| compound | space group | system | measured | theory | remark | result |
|---|---|---|---|---|---|---|
| TiNbSiGe | Cm | (010) surface, 7.2 Å film | - | PET-OMat-S (machine-learned potential) | - | surface energy 1.58 J/m2 |
| cubic VRuSi (110) | F-43m | 4.0 Å slab | - | DFT (PBEsol) | - | density of states within about 0.2 eV of the Fermi level 1.444 states/eV per atom |
| orthorhombic Pb4SnSeTe4 (100) | Imm2 | 6.9 Å slab | - | revPBE | doubtful | work function 3.98 eV |
| monoclinic Nb3Co8 (100) | C2/m | 4.0 Å slab | - | DFT (PBE) | - | work function 4.25 eV |
| β-Si3N4 | - | neutral vacancy on the N sublattice (VN) (site 1 of 2), calculated in a cell of 28 atoms | - | PW91 | doubtful | net spin moment of the cell 1 μB |
| hexagonal SrCuSb | P63/mmc | neutral Cu on the Sb site (CuSb), pure-element reservoirs, 24-atom supercell | - | r2SCAN meta-GGA | - | formation energy 3.26 eV |
| tetragonal YInN2 (110) | P4/mmm | 9.5 Å slab | - | DFT (PBEsol) | - | mean distance to the nearest neighbour 2.311 Å; distance between the film's outermost nuclei 7.166 Å; shortest distance between two atoms 2.276 Å |
| InGaSb2 | P3m1 | - | - | PET-OMat-S (machine-learned potential) | - | lowest optical phonon at the zone centre (negative if imaginary) 31.57 cm⁻¹ |
| trigonal Ge11Si | P3m1 | - | - | DFT (PBEsol) | - | bulk modulus 70 GPa |
| trigonal ordered In0.5Al0.5P0.5Sb0.5 (11-20) | P3m1 | 8.5 Å slab | - | DFT (PBEsol) | - | surface energy 0.31 J/m2 |
| MgO | Fm-3m | (001) surface, 8.4 Å film | bulk MgO (Fm-3m): band gap = 7.7 eV (direct, optical) | HSE06 hybrid DFT | - | calculated smallest direct gap 4.948 eV |
| monoclinic IrPd2NiGe2 | P21/m | neutral Ir on the Pd site (IrPd) (7-fold site), pure-element reservoirs, 24-atom supercell | - | DFT-LDA | doubtful: it includes the strain energy of another functional's geometry | formation energy 1.24 eV |
| zincblende GaP | F-43m | - | bulk modulus = 89 GPa (cubic) | DFT (PBE) | - | bulk modulus 77 GPa |
| tetragonal CdCr2Se4 | I41/amd | - | - | r2SCAN meta-GGA | - | lattice constant a 7.646 Å; lattice constant c 10.81 Å |
| WMoS3Te | Pmn21 | sheet, 1 layer | - | HSE06@PBE | - | calculated smallest direct gap 2.234 eV |
| trigonal ordered Sn0.25Si0.25Ge0.5 | P3m1 | - | - | DFT (PBE) | - | lattice constant a 4.158 Å; lattice constant c 13.77 Å |